Calculations on the point defect V_Pt in half-Heusler TbPtSb (defect formation energy minimized over growth conditions) with r2SCAN with HSE06 band edges yield a formation energy E_f of the defect with charge 0 for a Fermi level at the top of the valence band of 0.45 eV.